DFT results

## bare α-Al2O3(0001), F atom (in F5Mo; bonded to Mo; one of 2 alike) of the adsorbed product of the step MoF6 → MoF5* + F*, coverage 0.73 per nm²
HSE06 ΔSCF on r²SCAN+rVV10 geometries results
remark: its lab check passed, but had no case like this; the product may have lower forms; less sure, as electrons probably drifted into a level that the hole pulls down
BE(F 1s) relative to E_vac of the surface prior to adsorption (single-line experimental calibration): 689.77 eV